## wurtzite beryllium monoxide, vacant O site, in the q = 0 charge state
r2SCAN results
remark: such values missed their lab check, which had only other elements
initial-state Be 1s binding-energy shift from the perfect crystal (mean over 4 atoms 1.6 Å from the defect's centre): 0.21 eV
initial-state Be 1s binding-energy shift from the perfect crystal (one atom 2.7 Å from the defect's centre): -0.04 eV